{"compound": "CuLi3", "space_group": "Pmm2, #25", "method": "PET-OMAD-S (machine-learned potential)", "mean atomic volume [A^3/atom]": 14.6}